First-principles data

| Crystal | Space group | System | Functional | Result |
|---|---|---|---|---|
| Ca2Ir2In | C2/c | 193Ir Mössbauer spectrum | r²SCAN | quadrupole splitting (QS) at the Ir site -2.58 mm/s; main component V$_{zz}$ of the EFG tensor at Ir -16.0 ×10²¹ V/m²; quadrupole asymmetry parameter for iridium 0.52 |
| YbAu4 | I4/m | 197Au Mössbauer spectrum | r²SCAN | quadrupole splitting (QS) at the Au site -0.82 mm/s; main component V$_{zz}$ of the EFG tensor at Au -7.49 ×10²¹ V/m²; quadrupole asymmetry parameter for gold 0.47 |
| BaMgAu2Ga2 | P-3m1 | 197Au Mössbauer spectrum | r²SCAN | quadrupole splitting (QS) at the Au site 1.14 mm/s; main component V$_{zz}$ of the EFG tensor at Au 10.7 ×10²¹ V/m²; quadrupole asymmetry parameter for gold 0.00 |
| Ho5Au2Bi | I4/mcm | 197Au Mössbauer spectrum | r²SCAN | quadrupole splitting (QS) at the Au site -2.07 mm/s; main component V$_{zz}$ of the EFG tensor at Au -18.3 ×10²¹ V/m²; quadrupole asymmetry parameter for gold 0.62 |
| Zr$_2$IrAl$_8$ | #123 | Mössbauer hyperfine parameters of 193Ir | r²SCAN | quadrupole splitting (QS) at the Ir site 1.92 mm/s; main component V$_{zz}$ of the EFG tensor at Ir 12.5 ×10²¹ V/m²; quadrupole asymmetry parameter for iridium 0.00 |
| NbRuRhAu | Pmmm | 197Au Mössbauer spectrum | r²SCAN | quadrupole splitting (QS) at the Au site 0.36 mm/s; main component V$_{zz}$ of the EFG tensor at Au 3.20 ×10²¹ V/m²; quadrupole asymmetry parameter for gold 0.66 |
| Ti$_3$IrN | #63 | Mössbauer hyperfine parameters of 193Ir | r²SCAN | quadrupole splitting (QS) at the Ir site -3.05 mm/s; main component V$_{zz}$ of the EFG tensor at Ir -18.0 ×10²¹ V/m²; quadrupole asymmetry parameter for iridium 0.78 |
| Ba$_2$CuAu$_6$Ga | #166 | Mössbauer hyperfine parameters of 197Au | r²SCAN | quadrupole splitting (QS) at the Au site -3.02 mm/s; main component V$_{zz}$ of the EFG tensor at Au -28.0 ×10²¹ V/m²; quadrupole asymmetry parameter for gold 0.30 |
| Sc$_2$Pd$_3$Au$_3$ | #155 | Mössbauer hyperfine parameters of 197Au | r²SCAN | quadrupole splitting (QS) at the Au site -2.31 mm/s; main component V$_{zz}$ of the EFG tensor at Au -19.5 ×10²¹ V/m²; quadrupole asymmetry parameter for gold 0.86 |
| Au2CuAl | P4/mmm | 197Au Mössbauer spectrum | r²SCAN | quadrupole splitting (QS) at the Au site -0.93 mm/s; main component V$_{zz}$ of the EFG tensor at Au -8.49 ×10²¹ V/m²; quadrupole asymmetry parameter for gold 0.41 |
| TiRh$_2$Ir | #123 | Mössbauer hyperfine parameters of 193Ir | r²SCAN | quadrupole splitting (QS) at the Ir site -1.18 mm/s; main component V$_{zz}$ of the EFG tensor at Ir -7.63 ×10²¹ V/m²; quadrupole asymmetry parameter for iridium 0.00 |
| Nb$_3$Au$_2$ | #139 | Mössbauer hyperfine parameters of 197Au | r²SCAN | quadrupole splitting (QS) at the Au site -2.13 mm/s; main component V$_{zz}$ of the EFG tensor at Au -20.1 ×10²¹ V/m²; quadrupole asymmetry parameter for gold 0.00 |